Computed values

- beta-Ga2O3 (space group C2/m), In on Ga's site, octahedral Ga site, neutral: HSE06 (partly with r2SCAN force constants) + T-matrix (remark: not checked against measurements) phonon frequency at the scattering resonance 3.1 THz
- zinc-blende GaP (space group F-43m), interstitial Zn, charge +2: PBEsol (partly with r2SCAN force constants) + T-matrix (remark: not checked against measurements; the defect's scattering is probably a little low; a weak resonance can come from the cell's size) phonon frequency at the scattering resonance 2.1 THz
- cubic BAs (space group F-43m), Ge on B's site, charge +1: r2SCAN + T-matrix (remark: not checked against measurements) phonon frequency at the scattering resonance 3.8 THz
- diamond (C), substitutional In (In_C), charge -1: r2SCAN + T-matrix (remark: not checked against measurements) phonon frequency at the scattering resonance 6.2 THz
- AlN, Bi-for-Al substitution, neutral charge state: HSE06 (partly with r2SCAN force constants) + T-matrix (remark: not checked against measurements) phonon frequency at the scattering resonance 2.3 THz
- Ge, substitutional Y (Y_Ge), charge +1, Y relaxed off the site: HSE06 (partly with r2SCAN force constants) + T-matrix (remark: not checked against measurements; from a small supercell, whose images affect the defect strongly; rough, as an atom is too loosely held to be harmonic) phonon frequency at the scattering resonance 0.87 THz
- MgO, Ga-on-Mg substitution (Ga_Mg), charge +1: r2SCAN + T-matrix (remark: not checked against measurements; the defect's scattering is probably a little low; a weak resonance can come from the cell's size) phonon frequency at the scattering resonance 5.5 THz
- 3C-SiC (space group F-43m, #216), K-on-C substitution (K_C), charge +3: PBEsol (partly with r2SCAN force constants) + T-matrix (remark: not checked against measurements; the defect's scattering is probably a little low; a weak resonance can come from the cell's size; from a small supercell, whose images affect the defect strongly) phonon frequency at the scattering resonance 2.9 THz
- beta-Si3N4 (space group P63/m), vacancy on N's site, 2c (on the threefold axis) N site, charge +1: HSE06 (partly with r2SCAN force constants) + T-matrix (remark: not checked against measurements; the defect's scattering is probably a little low; a weak resonance can come from the cell's size; this method makes the pure crystal's conductivity far too high; a lower structure may have been missed; this charge state may not be the stable one) phonon frequency at the scattering resonance 4.4 THz
- alpha-Al2O3 (space group R-3c, #167), Ca-on-Al substitution (Ca_Al), charge -1: PBEsol (partly with r2SCAN force constants) + T-matrix (remark: not checked against measurements; the defect's scattering is probably a little low; a weak resonance can come from the cell's size) phonon frequency at the scattering resonance 5.0 THz
- diamond cubic Si (space group Fd-3m), V on Si's site, charge -1, 2 unpaired electrons: HSE06 (partly with r2SCAN force constants) + T-matrix (remark: not checked against measurements; leaves out scattering by the defect's spin or reorientation; from a small supercell, whose images affect the defect strongly) phonon frequency at the scattering resonance 3.0 THz
- wurtzite GaN (space group P63mc), B on N's site, charge +4, B relaxed off the site, like an interstitial beside a vacancy: r2SCAN + T-matrix (remark: not checked against measurements; the defect's scattering is probably a little low; a weak resonance can come from the cell's size; rough, as a distortion around the defect is nearly unstable) phonon frequency at the scattering resonance 2.1 THz